{"compound": "monoclinic Ti₄K₂O₉", "space_group": "C2/m, monoclinic", "system": "at 16 GPa", "method": "DFT (r2SCAN)", "remark": "doubtful", "directionally averaged hole effective mass (harmonic mean) [mₑ]": 4.408}
{"compound": "triclinic rubrene (C42H28)", "space_group": "P-1", "method": "DFT-LDA", "remark": "doubtful", "directionally averaged hole effective mass (harmonic mean) [mₑ]": 2.779}
{"compound": "monoclinic SnCd₂O₄", "space_group": "C2/m, monoclinic", "method": "DFT (PBEsol)", "directionally averaged hole effective mass (harmonic mean) [mₑ]": 1.411}
{"compound": "orthorhombic Lu₂SSe₂", "space_group": "Immm, orthorhombic", "method": "AM05", "directionally averaged hole effective mass (harmonic mean) [mₑ]": 0.330}